First-principles data

Ga6N3PAs2 (P31m) by r2SCAN meta-GGA → volume per atom 16 Å³/atom
ZrTiTe4 (P2/m, No. 10) by rVV10 → lowest zone-centre optic mode frequency (negative when imaginary) 64.91 cm⁻¹
Ge2Si (P-3m1, No. 164), +1.5% equibiaxial strain in (0001) by PBEsol on HSE06 bands + spin-orbit coupling → electron mobility perpendicular to the strained plane at 300 K 240.8 cm2/V·s
Bi2OSe2 (C2/m, No. 12) by r2SCAN+D4 (remark: doubtful: it includes the strain energy of another functional's geometry) → E_form -0.7 eV atom⁻¹